Simulation summary

aminated (001)-oriented monoclinic HfO2 with surface densities of 3.8 nm⁻² for bridging NH2 and 3.8 nm⁻² for bridging OH, surface Hf atom (bonded to 5 O and N, and to O of the adsorbate; 1.2 Å below the adsorbate-free surface's top heavy atom) beside reacted hexafluoroacetylacetone (enol) (split into C5HF6O2 (on Hf) and H (on O)), surface concentration Γ = 0.95 nm⁻² / HSE06 ΔSCF on r2SCAN+rVV10 geometries (remark: its lab check passed, but had no case like this; the surface is metastable, as it has a lower form; other products may be lower; less sure for a transition metal in a compound) / binding energy offset of the hafnium 4f7/2 photoemission peak from the substrate's own peak 0.30 eV